DFT results

At the DFT (PBEsol) level, tetragonal Ta4FeP in P4/mcc (+2.4% equibiaxial strain in (001), other strain components zero) shows a reflectivity at 589 nm of 57.29 %, a RI at 589 nm of 4.445, an optical constant k at λ = 589 nm of 3.462, a RI at 193 nm of 1.821 and an optical constant k at λ = 193 nm of 2.700.

At the r²SCAN+rVV10 level, cubic Lu3ScSb4 in Pm-3m shows a reflectivity at 589 nm of 40.98 %, a RI at 589 nm of 3.673, a RI at 193 nm of 1.512 and an optical constant k at λ = 193 nm of 2.050.

At the DFT (PBEsol) level, hexagonal Hf6CoGa2 in P-62m (pressurized to 12 GPa) shows a reflectivity at 589 nm of 52.12 %, a RI at 589 nm of 3.495, an optical constant k at λ = 589 nm of 2.998, a RI at 193 nm of 1.571 and an optical constant k at λ = 193 nm of 2.366.

At the DFT (PBEsol) level, hexagonal SrPd3Cu2 in P6/mmm (cell parameters taken from SrPd3Au2) shows a reflectivity at 589 nm of 60.53 %, a RI at 589 nm of 2.341, an optical constant k at λ = 589 nm of 3.544, a RI at 193 nm of 0.997 and an optical constant k at λ = 193 nm of 1.341.

At the r2SCAN meta-GGA level, hexagonal Cs2Zn2BiP in P-6m2 shows a reflectivity at 589 nm of 30.08 %, a RI at 589 nm of 3.111, an optical constant k at λ = 589 nm of 0.948, a RI at 193 nm of 1.225 and an optical constant k at λ = 193 nm of 1.593.

According to DFT (PBEsol), monoclinic Y4PSe2S in P2/m has a reflectivity at 589 nm of 23.95 %, a RI at 589 nm of 1.361, an optical constant k at λ = 589 nm of 1.259, a RI at 193 nm of 2.055 and an optical constant k at λ = 193 nm of 1.995.

According to r2SCAN meta-GGA, orthorhombic MgTiCdGa in Pmmm (biaxially strained by -0.5% in the (010) plane) has a reflectivity at 589 nm of 48.33 %, a RI at 589 nm of 3.292, an optical constant k at λ = 589 nm of 2.657, a RI at 193 nm of 0.739 and an optical constant k at λ = 193 nm of 2.557.

According to r2SCAN meta-GGA, Zr4ZnC2Bi in P-6m2 has a reflectivity at 589 nm of 51.09 %, a RI at 589 nm of 2.361, an optical constant k at λ = 589 nm of 2.830, a RI at 193 nm of 1.903 and an optical constant k at λ = 193 nm of 2.127.

At the DFT-LDA level, 3R-niobium(IV) sulfide (pressurized to 4 GPa) shows a reflectivity at 589 nm of 29.37 %, a RI at 589 nm of 3.340, an optical constant k at λ = 589 nm of 0.286, a RI at 193 nm of 1.854 and an optical constant k at λ = 193 nm of 2.372.

According to r2SCAN meta-GGA, trigonal Cu2Ni in P-3m1 has a reflectivity at 589 nm of 66.80 %, a RI at 589 nm of 1.910, an optical constant k at λ = 589 nm of 3.814, a RI at 193 nm of 1.123 and an optical constant k at λ = 193 nm of 1.889.

According to DFT (PBEsol), orthorhombic V2MoSi in Ama2 has a reflectivity at 589 nm of 61.11 %, a RI at 193 nm of 1.552 and an optical constant k at λ = 193 nm of 2.484.

According to r2SCAN meta-GGA, tetragonal Ir3Al in I4/mcm (pressurized to 15 GPa) has a reflectivity at 589 nm of 59.57 %, a RI at 589 nm of 3.896, an optical constant k at λ = 589 nm of 3.817, a RI at 193 nm of 1.571 and an optical constant k at λ = 193 nm of 1.988.